a-In–Ga–Zn–O with cation ratio In:Ga:Zn = 1:4:1, O atom (bonded to 3 Ga; to 3 Ga and 1 Zn without the defect; 2.71 Å from the defect) at an O vacancy (charge +2; the missing O was bonded to 1 In and 2 Ga; nearest metals Ga at 2.6 Å, In at 2.7 Å, Ga at 3.1 Å, Ga at 3.3 Å and Zn at 3.4 Å) by HSE06 on r2SCAN geometries (remark: such values missed their lab check; a learned potential made the glass; includes a lasting rearrangement of the glass) → nuclear quadrupole coupling constant C_Q of ¹⁷O 6.06 MHz
a-In–Ga–Zn–O with cation ratio In:Ga:Zn = 2:3:1, O atom (bonded to 1 In and 2 Ga at 1.91 to 2.13 Å), defect-free, melt-quenched sample 1 by r2SCAN meta-GGA (remark: such values missed their lab check; a learned potential made the glass) → nuclear quadrupole coupling constant C_Q of ¹⁷O 5.42 MHz, quadrupole asymmetry parameter η 0.73
amorphous InGaZnO4 of low density (5.24 g/cm³), O atom (bonded to 2 Ga and 1 Zn at 1.83 to 1.96 Å), defect-free, quenched sample 1 by LAK on r2SCAN geometries (remark: such values missed their lab check; a learned potential made the glass) → nuclear quadrupole coupling constant C_Q of ¹⁷O 4.69 MHz
a-In–Ga–Zn–O with cation ratio In:Ga:Zn = 4:2:3, O atom (bonded to 1 In, 1 Ga and 2 Zn at 1.89 to 2.20 Å), defect-free, melt-quenched sample 1 by LAK on r2SCAN geometries (remark: such values missed their lab check; a learned potential made the glass) → nuclear quadrupole coupling constant C_Q of ¹⁷O 2.88 MHz
amorphous In-Ga-Zn oxide (In:Ga:Zn = 2:1:2), O atom (bonded to 2 In and 1 Zn; 3.37 Å from the defect) at an O vacancy holding one H (charge +1; as H on metal; the missing O was bonded to 3 In; nearest metals In at 2.1 Å, In at 2.1 Å, In at 2.6 Å, In at 3.3 Å and Zn at 3.5 Å) by LAK on r2SCAN geometries (remark: such values missed their lab check; a learned potential made the glass) → nuclear quadrupole coupling constant C_Q of ¹⁷O -2.83 MHz
a-In–Ga–Zn–O with cation ratio In:Ga:Zn = 2:2:1, O atom (bonded to 1 In, 1 Ga and 1 Zn; 3.36 Å from the defect) at interstitial H (charge +1; as a hydroxyl; nearest metals Ga at 2.3 Å, Ga at 2.5 Å, Ga at 2.6 Å, In at 2.7 Å and In at 3.5 Å) by HSE06 on r2SCAN geometries (remark: such values missed their lab check; a learned potential made the glass; includes a lasting rearrangement of the glass) → nuclear quadrupole coupling constant C_Q of ¹⁷O 6.00 MHz
a-Ga₂O₃, O atom (bonded to 3 Ga; 3.51 Å from the defect) at an O vacancy holding two H (charge 0; as two H on metals; the missing O was bonded to 4 Ga; nearest metals Ga at 1.8 Å, Ga at 2.1 Å, Ga at 2.2 Å, Ga at 2.3 Å and Ga at 3.2 Å) by r2SCAN meta-GGA (remark: such values missed their lab check; a learned potential made the glass) → nuclear quadrupole coupling constant C_Q of ¹⁷O 6.98 MHz, quadrupole asymmetry parameter η 0.39
a-In–Ga–Zn–O with cation ratio In:Ga:Zn = 2:1:1, O atom (bonded to 2 In and 2 Zn at 1.97 to 2.24 Å), defect-free, melt-quenched sample 1 by r2SCAN meta-GGA (remark: such values missed their lab check; a learned potential made the glass; the sign means little, as η is near 1) → nuclear quadrupole coupling constant C_Q of ¹⁷O -1.94 MHz, quadrupole asymmetry parameter η 0.95